Simulation summary

H/Ru(0001) (1 ML, fcc hollow), Cl atom (bonded to Ga; one of 3 alike) of intact adsorbed GaCl3, areal coverage of 0.99 per square nanometer / PBEsol ΔSCF on r²SCAN+rVV10 geometries (remark: its lab check passed, but had no case like this) / BE(Cl 2p3/2) relative to the Fermi edge with single-line experimental calibration 197.63 eV
amorphous In-Zn-O with In:Zn = 1:2, O atom (bonded to 1 In and 3 Zn; 3.92 Å from the defect) at an O vacancy (charge +2; the missing O was bonded to 2 In and 2 Zn; nearest metals Zn at 2.2 Å, Zn at 2.7 Å, In at 2.8 Å, In at 3.0 Å and Zn at 3.1 Å) / r2SCAN meta-GGA (remark: such values missed their lab check; a learned potential made the glass) / ¹⁷O NMR quadrupolar coupling parameter C_Q -2.68 MHz / ηQ 0.32
hydroxylated α-Al2O3(0001) (15.3 bridging OH/nm²), C atom (in C5CrO5; bonded to O and Cr; one of 5 alike) of the adsorbed product of the step Cr(CO)6 → Cr(CO)5* + CO, areal coverage of 0.73 per square nanometer / r²SCAN+rVV10 (remark: the product may have lower forms) / bonded C–O distance 1.15 Å / bonded C–Cr distance 1.90 Å / height along the surface normal, measured from the adsorbate-free slab's topmost heavy atom 2.5 Å
gas-phase proton-transfer reaction TaCl4F + HF → TaCl3F2 + HCl / CCSD(T)//ωB97X-D3(BJ) (remark: the same calculation in ωB97M-V missed its lab check on activation energies; its basis overbinds saddles with such heavy atoms, so the barrier is probably too low) / enthalpy of the singlet transition state relative to the separated reactants at 298 K -4.9 kJ mol⁻¹
wurtzite GaN in P63mc, Ge on Ga's site next to a vacancy of Ga, net spin 2 μB at charge 0 and 1 μB at charge -1 / HSE06 hybrid DFT / ΔQ in the one-dimensional configuration coordinate diagram (0/-1) 1.66 amu^½ Å / maximum atomic displacement between charge states 0 and -1 0.11 Å
Sc substituting for one Ni atom at a depth of 4.0 Å in Ni/Si-terminated NiSi(111), c > a > b cell setting / BEEF-vdW on rescaled rev-vdW-DF2 geometries (remark: the same calculation in rev-vdW-DF2 missed its lab check on pure metals; metastable, as a structure with a displaced host atom lies lower) / Sc-for-Ni substitutional energy E_subst (reference states: pure solid Sc, pure ferromagnetic solid Ni) 1.66 eV
β-Si3N4, Tc dopant on a Si site, charge 0, spin 1/2, about Cs symmetry, nucleus: Si with 4 N at 1.70 to 1.74 Å, 3.01 Å from the atom with the most spin, mean of 2 alike / r²SCAN on HSE06 geometries / spin-up minus spin-down electron count in the atom's Voronoi cell 0.005 electrons
CO on the mixed aluminum/ruthenium-terminated RuAl (110) surface / detailed balance with unit sticking on rev-vdW-DF2 (remark: this method missed its lab check on binding energies) / log10 of the thermal desorption rate constant k_des in s⁻¹ at 200 °C -7.7 / log10 of the thermal desorption rate constant k_des in s⁻¹ at 300 °C -3.7 / log10 of the thermal desorption rate constant k_des in s⁻¹ at 400 °C -0.9
bond cleavage in CH3OH* yielding CH2OH* and H* on the (110) facet of Mo after preadsorption of 2.3 C5H4Et per nm², supercell area of 1.75 nm² / rev-vdW-DF2 (remark: this method missed its lab check on clean surfaces' barriers; any barrier to entering the layer is left out) / transition-state energy referenced to the vapor-phase reactant 0.27 eV
otherwise clean GaAs(110) under +3.0% in-plane strain, reaction H* + H* → H2(g) (recombinative desorption) at two bonded surface atoms (Ga-H and As-H), 1.44 nm² supercell / transition-state theory on r²SCAN+rVV10 (remark: this method missed its lab check on barriers; a higher saddle may lie on the way) / log₁₀ of the first-order rate constant for barrier crossing at 400 °C, in s⁻¹ 3.1 / log₁₀ of the first-order rate constant for barrier crossing at 550 °C, in s⁻¹ 4.9 / log₁₀ of the first-order rate constant for barrier crossing at 700 °C, in s⁻¹ 6.2
F-terminated Si0.5Ge0.5(100)-(2×1) with one F per dimer atom, etch step (*Ge)(*Si)(*SiF)GeF + HF(g) → (*Ge)(*SiF)GeF2 + *SiH (HF breaking the Ge-Si back bond), initial Ge coordination: F 1.75, Si 2.40, Si 2.47, Ge 2.44 Å, 2.40 Å bond broken, cell area 1.22 nm² / HSE06-D3(BJ)//r²SCAN+rVV10 with a ωB97M-V cluster correction (remark: r2SCAN+rVV10 missed its lab check on barriers; one random arrangement of the alloy) / Ea (from the adsorbed state) 2.06 eV / transition state energy ETS referenced to the free reactants 1.55 eV / activation energy of the reverse reaction 1.50 eV
gaseous RuO3F2, name: difluorotrioxoruthenium / binary-encounter-Bethe (BEB) theory on G0W0 levels//ωB97X-D3(BJ) (remark: not checked against measurements; spin-contaminated) / electron-impact total ionization cross section (TICS) at 15 eV 0.219 Å² / electron-impact total ionization cross section (TICS) at 20 eV 1.94 Å² / electron-impact total ionization cross section (TICS) at 30 eV 5.25 Å² / electron-impact total ionization cross section (TICS) at 50 eV 8.78 Å² / electron-impact total ionization cross section (TICS) at 70 eV 10.2 Å² / electron-impact total ionization cross section (TICS) at 100 eV 10.8 Å²
aqueous Si–N bond cleavage in Si(NH2)(OH)2-NHSiH3 (Si3N4 cluster model) by H2O with the assistance of NH3, 3 added explicit waters, c(etchant) = 1 mol/L, associative path instead of the lowest path located / LC-ωPBE-D3(BJ)/SMD//B3LYP-D4 (remark: this method missed its lab check; ωB97M-V's Si-N barriers are far below those from measured etch rates) / free energy of activation ΔG_act (25 °C, max. rise from reactants or any prior minimum) 49.0 kJ mol⁻¹
cyclo[C(CH3)(SiI)CHCHCHCH]* → cyclo[C(CH3)(Si)CHCHCHCH]* + I* on the Sc/Si-terminated ScSi(010) surface (axes c < a < b) / rev-vdW-DF2 (remark: not checked against measurements) / reaction energy for separately adsorbed reactants and products -2.49 eV
SiO2 on Si0.75Ge0.25(110) strained to Si, Si dangling bond (backed by three Si, a centre of the Pb family) near the interface, 0.7 Å into the Si0.75Ge0.25 from interface 2, total charge 0, reaction: Si-H + HF → Si-F + H2 / HISS + transition-state theory with a kT/h prefactor (remark: one path at one site in one model; an end point may not be fully relaxed; the path dips below its start; not checked against measurements) / decadic logarithm of the forward rate constant in 1/s, corrected for zero-point energy, at 125 °C -5.2 / decadic logarithm of the forward rate constant in 1/s, corrected for zero-point energy, at 400 °C 2.4
C in Fd-3m, cubic, substitutional Ag dopant, charge 0, spin 3/2, about Td symmetry, nucleus: Ag with 12 C at 1.90 to 2.58 Å, part of the defect and with the most spin / r²SCAN on HSE06 geometries (remark: transition-metal guests' couplings missed their lab check; the orbital term is left out, and may be large) / b(¹⁰⁷Ag) (A∥ = a + 2b) 0.00 MHz